Computed values

Mn3NbO8 (Cc) by r²SCAN+U -> occupation n_3d per Mn atom 4.8, occupied Mn 3d band centre relative to the VBM -4.49 eV, occupation n_4d per Nb atom 2.5, occupied Nb 4d band centre relative to the VBM -4.91 eV, occupation n_2p per O atom 4.9, occupied O 2p band centre relative to the VBM -3.78 eV
Mg3Cu2Zn9 (Immm) by r2SCAN -> occupation n_3d per Cu atom 9.8, Cu 3d-band center vs. E_F (occupied states) -3.51 eV, occupation n_3d per Zn atom 10, Zn 3d-band center vs. E_F (occupied states) -7.73 eV
Fe3CoP4 (Pm) by r2SCAN -> occupation n_3d per Fe atom 7.0, Fe 3d-band center vs. E_F (occupied states) -2.72 eV, occupation n_3d per Co atom 8.0, Co 3d-band center vs. E_F (occupied states) -2.74 eV, occupation n_3p per P atom 3.5, P 3p-band center vs. E_F (occupied states) -5.54 eV
CaLaMnMoO6 (Pc) by r²SCAN+U -> occupation n_4d per Mo atom 3.5, occupied Mo 4d band centre relative to the VBM -4.91 eV, occupation n_2p per O atom 5.0, occupied O 2p band centre relative to the VBM -3.80 eV
TaNb5Ru2 (I4/mmm) by r2SCAN -> occupation n_5d per Ta atom 4.0, Ta 5d-band center vs. E_F (occupied states) -2.02 eV, occupation n_4d per Nb atom 4.2, Nb 4d-band center vs. E_F (occupied states) -2.33 eV, occupation n_4d per Ru atom 7.2, Ru 4d-band center vs. E_F (occupied states) -2.95 eV
Ra2RuF8 (C2/m) by r2SCAN -> occupation n_4d per Ru atom 5.6, occupied Ru 4d band centre relative to the VBM -3.85 eV, occupation n_2p per F atom 5.7, occupied F 2p band centre relative to the VBM -4.07 eV
CoPtCuGa (F-43m) by r2SCAN -> occupation n_3d per Co atom 7.8, Co 3d-band center vs. E_F (occupied states) -2.30 eV, occupation n_5d per Pt atom 9.1, Pt 5d-band center vs. E_F (occupied states) -3.98 eV, occupation n_3d per Cu atom 9.7, Cu 3d-band center vs. E_F (occupied states) -2.95 eV
Ba4AlSi3 (Pmm2) by r2SCAN -> occupation n_5p per Ba atom 6.0, Ba 5p-band center vs. E_F (occupied states) -14.07 eV, occupation n_3p per Al atom 2.7, Al 3p-band center vs. E_F (occupied states) -1.98 eV, occupation n_3p per Si atom 3.6, Si 3p-band center vs. E_F (occupied states) -2.05 eV
BaCa2MgZn4 (R-3m) by r2SCAN -> occupation n_5p per Ba atom 6.0, Ba 5p-band center vs. E_F (occupied states) -14.04 eV, occupation n_3d per Zn atom 10, Zn 3d-band center vs. E_F (occupied states) -7.32 eV
C14H10Cl3NO4 (C2) by r²SCAN+rVV10 -> occupation n_2p per N atom 3.9, occupied N 2p band centre relative to the VBM -7.46 eV, occupation n_3p per Cl atom 5.0, occupied Cl 3p band centre relative to the VBM -3.07 eV
Fe3RhAs4 (Pm) by r2SCAN -> occupation n_4p per As atom 3.6, As 4p-band center vs. E_F (occupied states) -4.46 eV
MnPd2Cu (I4/mmm) by r2SCAN -> occupation n_3d per Mn atom 5.4, Mn 3d-band center vs. E_F (occupied states) -3.03 eV, occupation n_4d per Pd atom 9.5, Pd 4d-band center vs. E_F (occupied states) -2.89 eV, occupation n_3d per Cu atom 9.8, Cu 3d-band center vs. E_F (occupied states) -2.24 eV
Ti3PtGa2 (P4/mmm) by r2SCAN -> occupation n_3d per Ti atom 2.9, Ti 3d-band center vs. E_F (occupied states) -1.80 eV, occupation n_5d per Pt atom 8.9, Pt 5d-band center vs. E_F (occupied states) -4.17 eV, occupation n_4s per Ga atom 1.1, Ga 4s-band center vs. E_F (occupied states) -6.97 eV
FrS3 (P-1) by r²SCAN+rVV10 -> occupation n_3p per S atom 4.3, occupied S 3p band centre relative to the VBM -3.44 eV
C19H17ClO2 (P-1) by r²SCAN+rVV10 -> occupation n_3p per Cl atom 5.1, occupied Cl 3p band centre relative to the VBM -3.06 eV
LaMgCu10 (Pmmm) by r2SCAN -> occupation n_5d per La atom 2.5, La 5d-band center vs. E_F (occupied states) -2.98 eV, occupation n_4f per La atom 0.2, La 4f-band center vs. E_F (occupied states) -2.43 eV, occupation n_3d per Cu atom 9.8, Cu 3d-band center vs. E_F (occupied states) -3.22 eV
Sc8GeAs3Se4 (R-3m) by r2SCAN -> occupation n_3d per Sc atom 1.8, Sc 3d-band center vs. E_F (occupied states) -3.17 eV, occupation n_4s per Ge atom 1.4, Ge 4s-band center vs. E_F (occupied states) -8.90 eV, occupation n_4p per Ge atom 3.4, Ge 4p-band center vs. E_F (occupied states) -2.28 eV
Hf6N5 (C2/m) by r2SCAN -> occupation n_5d per Hf atom 2.6, Hf 5d-band center vs. E_F (occupied states) -3.98 eV, occupation n_2p per N atom 4.1, N 2p-band center vs. E_F (occupied states) -5.88 eV
CsRe(H3PO4)(HPO4)2 (P-1) by r2SCAN -> occupation n_3p per P atom 1.1, occupied P 3p band centre relative to the VBM -7.42 eV, occupation n_2p per O atom 5.0, occupied O 2p band centre relative to the VBM -5.14 eV
Ba2PaIrO6 (Fm-3m) by r2SCAN -> occupation n_5d per Ir atom 7.0, occupied Ir 5d band centre relative to the VBM -2.57 eV, occupation n_2p per O atom 4.8, occupied O 2p band centre relative to the VBM -4.22 eV
PbCeCuSe4 (P2_1/m) by r2SCAN -> occupation n_3d per Cu atom 9.6, Cu 3d-band center vs. E_F (occupied states) -2.38 eV, occupation n_4p per Se atom 4.5, Se 4p-band center vs. E_F (occupied states) -2.66 eV
NiRhCuSb (F-43m) by r2SCAN -> occupation n_5s per Sb atom 1.5, Sb 5s-band center vs. E_F (occupied states) -11.18 eV, occupation n_5p per Sb atom 3.5, Sb 5p-band center vs. E_F (occupied states) -5.20 eV
AuAsSe (Pca2_1) by r²SCAN+rVV10 -> occupation n_5d per Au atom 9.4, occupied Au 5d band centre relative to the VBM -4.74 eV, occupation n_4s per As atom 1.8, occupied As 4s band centre relative to the VBM -10.64 eV, occupation n_4p per As atom 3.3, occupied As 4p band centre relative to the VBM -3.45 eV
MgRh3Ir2 (C2/m) by r2SCAN -> occupation n_4d per Rh atom 8.3, Rh 4d-band center vs. E_F (occupied states) -2.95 eV, occupation n_5d per Ir atom 7.9, Ir 5d-band center vs. E_F (occupied states) -3.58 eV